Crystal	Symmetry	Case	Theory	Static dielectric constant
MgO2	Pa-3	-1.5% biaxial strain in the (001) plane, other dimensions held	r²SCAN	6.0
BaSn2O3	C2/c	-	PBEsol	18.4